- hexagonal AsGa in P6_3mc, I2-type BSF on (0001): PBEsol on r²SCAN geometries potential energy offset for electrons across the fault, cation-face side minus anion-face side 0.003 eV
- SiC in P63mc, single Shockley stacking fault (4,2) on (0001), 6H polytype, Zhdanov numbers counted towards the Si face, under 3% compressive strain along the plane's normal, counting the work against that constant stress: PBEsol on r²SCAN geometries potential energy offset for electrons across the fault, cation-face side minus anion-face side 0.001 eV
- cubic GaSb in F-43m, (111) ISF: PBEsol on r²SCAN geometries potential energy offset for electrons across the fault, cation-face side minus anion-face side -0.019 eV
- cubic BP in F-43m, four-layer hexagonal inclusion on (111), both interfaces combined: LDA on r²SCAN geometries potential energy offset for electrons across the fault, cation-face side minus anion-face side -0.210 eV
- cubic InP in F-43m, CTB on (111), ortho-twin: PBEsol on r²SCAN geometries potential energy offset for electrons across the fault, cation-face side minus anion-face side 0.012 eV
- hexagonal AlN in P6_3mc, four-layer ABC-stacked (cubic) inclusion on (0001), both interfaces combined: PBEsol on r²SCAN geometries potential energy offset for electrons across the fault, cation-face side minus anion-face side -1.09 eV
- ZnO in P63mc, I2 stacking fault on (0001): LDA on r²SCAN geometries potential energy offset for electrons across the fault, cation-face side minus anion-face side -0.147 eV
- hexagonal SZn in P6_3mc, I3 (T2) fault on the (0001) plane: LDA on r²SCAN geometries potential energy offset for electrons across the fault, cation-face side minus anion-face side -0.008 eV
- CdSe in F-43m, intrinsic stacking fault on (111): PBEsol on r²SCAN geometries potential energy offset for electrons across the fault, cation-face side minus anion-face side 0.045 eV
- hexagonal CdS in P6_3mc, I3 (T2) fault on the (0001) plane: LDA on r²SCAN geometries potential energy offset for electrons across the fault, cation-face side minus anion-face side -0.061 eV
- ZnTe in F-43m, coherent twin boundary on (111), a rotation twin, under 2% compressive biaxial strain in the plane: PBEsol on r²SCAN geometries potential energy offset for electrons across the fault, cation-face side minus anion-face side -0.015 eV
- cubic BN in F-43m, (111) ISF: LDA on r²SCAN geometries potential energy offset for electrons across the fault, cation-face side minus anion-face side 0.075 eV